Calculated properties

Compound, Symmetry, System, Method, Remark, Result
NbCo2Ge2, I4/mmm, -, PBEsol, -, incompressibility 198 GPa
IrMgGe(001) surface, P4/nmm, 12.3 Å slab, PBEsol, -, surface formation energy 0.88 J m⁻²
K2BaSnI6, R3, "Cs substituting for K (site 1 of 2), 1 in 6", r2SCAN, -, a-axis length 8.782 Å; c 22.39 Å; average distance from the impurity site to the 6 nearest atoms 3.880 Å; lattice volume change on a per-atom basis 1.469 %
Y4N2S2Se, C2/m, -, AM05, -, hole effective mass (harmonic mean over directions) 0.610 m₀
Bi4Ni(100) surface, P4/nbm, 6.5 Å slab, HISS+SOC, doubtful: it includes the strain energy of another functional's geometry, surface formation energy 0.26 J m⁻²
CuNb2, -, "film, in (001) orientation,, around 9 angstroms thick, outermost niobium swapped out for chromium", PBEsol, -, magnetization M 0.59 Bohr magnetons per atom
Rb2Pt4Se3S3, P1, -, LAK, -, calculated band gap E_g 1.37 eV
ordered K0.5Na0.5Ta0.5Nb0.5S3, P1, -, r2SCAN, -, incompressibility 34 GPa
Ta2NiS6, C2/m, "2D sheet, 1-layer-thick film", BEEF-vdW, -, DOS within ~0.2 eV of E_F 0.161 states/eV per atom
RbGeO6I, P312, "neutral v_O center, 27 atoms per supercell, pure elements as reference", r2SCAN, doubtful, formation energy E_f 1.63 eV
CuPdLaCa, F-43m, "Sr_La center, 1 of 8 replaced", HSE06, -, DOS within ~0.4 eV of E_F 0.538 states/eV per atom
WTaS2Se2, R3m, "neutral v_S center (next to 3 W), 24 atoms per supercell, pure elements as reference", BEEF-vdW, doubtful: it includes the strain energy of another functional's geometry, formation energy E_f 3.45 eV